HSE06 ΔSCF on r2SCAN+rVV10 geometries gives a surface Hf atom (bonded to 4 O, and to F of the adsorbate; 0.6 Å below the adsorbate-free surface's top heavy atom) beside reacted MoF6 (split into F4Mo (on Hf and O) and 2 × F (on Hf)) on bare monoclinic HfO2(001) (coverage 0.95 per nm²) (remark: its lab check passed, but had no case like this; the surface is metastable, as it has a lower form; its calibration, in a metal, may not carry over; other products may be lower; less sure for a transition metal in a compound) a binding energy E_b of the hafnium 4f7/2 level with respect to the vacuum level of the surface without adsorbates (calibrated to one measured line) of 22.23 eV.